Computed values

Formula & Space group & System & Method & Result \\
\hline
hafnium iridium nitride Hf$_3$IrN & Cmcm, no. 63 & (023) surface & DFT-r2SCAN & surface energy per unit area 2.2 J/m² \\
FeCo4Al3 & Im-3m & - & revTPSS & mass density 6.92 g/cm^3; DOS at E$_F$ 0.41 per eV per atom \\
terbium tin germanide TbSnGe & Cmcm, no. 63 & - & DFT-r2SCAN & bulk modulus 72 GPa \\
intermetallic TiFe$_2$Al$_5$ & I4/mmm, no. 139 & - & DFT-r2SCAN & largest atomic magnetic moment 2.47 Bohr magnetons; saturation magnetization 0.46 T; absolute spin polarisation at the Fermi level 53 %; ferromagnetic stabilization energy relative to the lowest competing magnetic order 8 meV per magnetic atom \\
Hg2NiTeO6 & R-3 & - & DFT-r2SCAN & largest atomic magnetic moment 1.67 Bohr magnetons; saturation magnetization 0.00 T; ferromagnetic stabilization energy relative to the lowest competing magnetic order -11 meV per magnetic atom \\
Sb17S27 & P1 & (011) surface & DFT-r2SCAN & surface energy per unit area 0.2 J/m² \\
calcium iridium boride CaIrB & Cmce, no. 64 & - & DFT-r2SCAN & cell volume per atom 18 Å3/atom \\
YTa(PO4)2(SeO4) & Cc & - & DFT-r2SCAN & mass density 3.70 g/cm^3; decomposition energy ΔE$_d$ (compound minus competing phases) 57 meV/atom; cohesive energy E$_c$ 5.65 eV per atom \\